Computed values

[r²SCAN] O vacancy near the interface of HfO2/SiO2 on Si(001), 0.1 Å into the amorphous HfO2 from interface 2, the first interface of SiO2 with HfO2, total charge +1, reaction: H in the O vacancy → the vacancy + H on a nearby anion (remark: one path at one site in one model; not checked against measurements): forward energy barrier = 1.93 eV